DFT results

At the DFT (r2SCAN) level, the (021) surface of Pd5TlSb3 (Cmcm) shows a work function Φ of 4.28 eV.
According to DFT (r2SCAN), the (0001) surface plane of trigonal Ca$_{4}$Ta$_{2}$O$_{9}$ (No. 165) has a surface energy per unit area of 0.86 J m-2.
At the r²SCAN+rVV10 level, β-Rb$_{2}$C$_{2}$O$_{4}$ shows an E$_{f}$ of -1.70 eV/atom.
At the r²SCAN+rVV10 level, monoclinic AuW$_{7}$Se$_{16}$ (No. 8) shows an E$_{f}$ of -0.41 eV/atom.
According to r²SCAN, against HSE06's band edges, a gallium dopant on a silicon site in 3C-SiC has an acceptor ionization energy ΔE$_{A}$ from the valence band edge of 0.26 eV and a deepest defect energy level (above the VBM or below the CBM, whichever is closer) of 0.26 eV.
According to rev-vdW-DF2, alpha-SnSe has a theoretical density of 6.02 g/cc and a signed distance to the hull of all other phases (positive above) of -93 meV per atom. As measured, SnSe (Pnma) has a density of 6.18 g/cm³ (orthorhombic distorted rock salt, 300 K).
At the r²SCAN+rVV10 level, Bi4SeS5 (P21/m) (remark: no self-trapped carrier was found) shows a self-trapping energy E$_{ST}$ of a hole of 0.00 eV.
At the hybrid DFT (HSE06) level, monoclinic Ba$_{2}$YCoO$_{5}$ (No. 14) shows a calculated min. direct gap of 3.35 eV, a theoretical density of 5.59 g/cc and a signed distance to the hull of all other phases (positive above) of 0 meV per atom.
According to DFT (r2SCAN), tetragonal Hf$_{3}$P (No. 82) has an elastic shear modulus of 84 GPa and an elastic modulus of 210 GPa.
At the r²SCAN+rVV10 level, monoclinic TiSi$_{2}$O$_{6}$ (No. 15) shows an E$_{f}$ of -3.10 eV/atom.
At the hybrid DFT (HSE06) level, monoclinic CuGaSeS (No. 9) shows a volume of 20.5 Å³ per atom.
According to DFT (r2SCAN), Pr3TlN(210) surface (Pm-3m) has a surface energy per unit area of 1.17 J m-2.
At the DFT (r2SCAN) level, triclinic Cu$_{2}$V$_{6}$O$_{15}$ (No. 2) shows a theoretical density of 4.20 g/cc, a signed distance to the hull of all other phases (positive above) of -7 meV per atom, an atomization energy per atom of 5.70 eV/atom and a density of states at the Fermi level of 0.16 per eV per atom.
According to DD-r²SCANH with spin-orbit coupling, rhombohedral Ta$_{2}$Mo$_{2}$O$_{11}$ (No. 166) has an excess of the smallest direct bandgap over the fundamental bandgap at the DD-r2SCANH level of 0.00 eV.
According to DFT (r2SCAN), the (01-13) surface plane of trigonal Sc$_{2}$N (No. 164) has a surface energy per unit area of 1.49 J m-2.
According to hybrid DFT (HSE06), BaHoAgS3 (C2/m) has an E$_{f}$ of -1.82 eV/atom.
At the r²SCAN+rVV10 level, trigonal NiAgBi$_{2}$ (No. 164) shows a volume of 22.1 Å³ per atom.
According to DFT (r2SCAN), K3BiAs6Se12 (P-3) has an elastic shear modulus of 9 GPa and an elastic modulus of 23 GPa.
At the DFT (r2SCAN) level, tetragonal Ca$_{47}$CrSn$_{16}$O$_{16}$ (No. 139) shows a theoretical density of 3.82 g/cc, a signed distance to the hull of all other phases (positive above) of 21 meV per atom, an atomization energy per atom of 4.26 eV/atom and a density of states at the Fermi level of 0.06 per eV per atom.
At the PET-OMATPES, in a cluster expansion on structures that the potential relaxed and DFT didn't level, cubic CoGa$_{2}$O$_{4}$ (No. 227) (pair: Co Ga) (remark: not scaled to DFT) shows an ordering energy from an MLIP-based cluster expansion, scaled to DFT of 27 meV per atom.
According to DFT (r2SCAN), UFe2Al10 (Cmcm) has a volume of 15.3 Å³ per atom.
According to r²SCAN+rVV10, against HSE06's band edges, Ga on Ge's site in GeSe2 (Fdd2) has a deepest defect energy level (above the VBM or below the CBM, whichever is closer) of 0.73 eV, an acceptor ionization energy ΔE$_{A}$ from the valence band edge of 0.73 eV, a classical carrier capture barrier ΔE$_{b}$ of 0.74 eV and an acceptor-related emission peak energy of 1.23 eV.
At the r²SCAN+rVV10 level, tetragonal CeZnSbO (No. 129) shows an E$_{f}$ of -1.88 eV/atom.
According to r²SCANh, triclinic Mg$_{8}$Ge$_{7}$SiAs$_{12}$P$_{4}$ (No. 1) has a magnetization M of 0.00 μB per atom.
According to DFT (r2SCAN), trigonal Ti$_{8}$NH$_{2}$ (No. 164) (remark: the magnetic order is undecided) has a maximum local magnetic moment of 0.14 μ_B, a saturation magnetic polarisation J$_{s}$ of 0.04 T, an unsigned degree of spin polarisation at E$_{F}$ of 10 % and a ferromagnetic stabilization energy relative to the lowest competing magnetic order of 3 meV per magnetic atom.
At the r²SCAN+rVV10 level, hexagonal LaNbGe$_{3}$ (No. 194) shows a theoretical density of 7.25 g/cc, a signed distance to the hull of all other phases (positive above) of -26 meV per atom, an atomization energy per atom of 5.33 eV/atom and a density of states at the Fermi level of 0.51 per eV per atom.
According to r²SCANh, monoclinic Cu$_{16}$Zn$_{8}$Sn$_{7}$NbS$_{32}$ (No. 8) has a theoretical density of 4.57 g/cc and a signed distance to the hull of all other phases (positive above) of 26 meV per atom.
According to r²SCAN+rVV10, Li2ZnSnSe4 (Pc) has a bulk modulus K of 37 GPa.
According to DFT (r2SCAN), the (11-20) surface plane of rhombohedral Pt$_{9}$Ag$_{17}$Sn (No. 160) has a work function Φ of 4.48 eV.
According to DFT (r2SCAN), rhombohedral Pd$_{12}$Au$_{6}$Sn (No. 148) has a magnetization M of 0.00 μB per atom.
According to DFT (r2SCAN), hexagonal Pu$_{2}$Ga (No. 194) has a maximum local magnetic moment of 5.43 μ_B, a saturation magnetic polarisation J$_{s}$ of 0.00 T, an unsigned degree of spin polarisation at E$_{F}$ of 0.00 % and a ferromagnetic stabilization energy relative to the lowest competing magnetic order of -10 meV per magnetic atom.
According to r²SCAN+rVV10, Tl2BeGeTe4 (I-42m) has a magnetization M of 0.00 μB per atom.